First-principles data

* NH₄(HF)₃F in R3c: r2SCAN+rVV10 bulk modulus B0 22 GPa
* CsTmCdTe₃ in Cmcm: r2SCAN+rVV10 bulk modulus B0 23 GPa
* TiAsS in Immm: DFT-r2SCAN bulk modulus B0 109 GPa
* MnGa₂MoO₆ in C2/c: r2SCAN+U bulk modulus B0 169 GPa
* LaMgPd₄Sb₂ in R3̄m: DFT-r2SCAN bulk modulus B0 100 GPa
* YSc2HfAs4 in P2/m: DFT-r2SCAN bulk modulus B0 98 GPa
* Y₅Sb₄S in I4/m: r2SCAN+rVV10 bulk modulus B0 70 GPa
* BaCa₂S₃ in P3̄m1: r2SCAN+rVV10 bulk modulus B0 56 GPa
* Ni₃Fe(PO₄)₄ in Pm: r2SCAN+U bulk modulus B0 64 GPa
* Ca₃Fe₂TiO₈ in P2₁: r2SCAN+U bulk modulus B0 152 GPa
* CaTiAs in P4/nmm: DFT-r2SCAN bulk modulus B0 68 GPa
* Sn₂IF₃ in C222₁: DFT-r2SCAN bulk modulus B0 13 GPa
* MoGaGe in P3₂12: DFT-r2SCAN bulk modulus B0 175 GPa
* Mg3Rh4Ge in R-3m: DFT-r2SCAN bulk modulus B0 152 GPa
* AgMnO₂ in Cmcm: r2SCAN+U bulk modulus B0 123 GPa
* ErCo(CN)₆ in P6₃/mmc: DFT-r2SCAN bulk modulus B0 59 GPa